Computed values

baddeleyite-type hafnium dioxide, Nb-for-Hf substitution neighboring H at an interstitial site (Nb_Hf–H_i), net spin 0 μB at charge 0 and 1 μB at charge -1 / r2SCAN (remark: such barriers missed their lab check, and real ones can be far lower) / nonradiative electron capture barrier in the Marcus approximation, charge state 0 before capture 0.01 eV